an O vacancy near the interface of amorphous SiO2 on amorphous InGaZnO4, 5.3 Å into the amorphous InGaZnO4 from interface 2, at a site bonded to 2 In + 2 Zn by HSE (remark: one site in one model; one charge is only metastable; the glass itself may hold the carrier; not converged with the cell's size; a lower structure may be missing; this method missed its lab check) -> transition level above valence band of amorphous InGaZnO4 (+2/0) 3.11 eV, transition level below conduction band of amorphous InGaZnO4 (+2/0) -0.48 eV, transition level above valence band of amorphous SiO2 (+2/0) 4.29 eV, transition level below conduction band of amorphous SiO2 (+2/0) 3.19 eV
V_O–N complex near the a-Al2O3/a-InGaZnO4 interface, 0.2 Å into the amorphous InGaZnO4 from interface 1 by HISS (remark: one site in one model; a metastable level in HSE06; the same calculation in HSE06 missed its lab check) -> transition level above valence band of amorphous InGaZnO4 (+1/0) 2.41 eV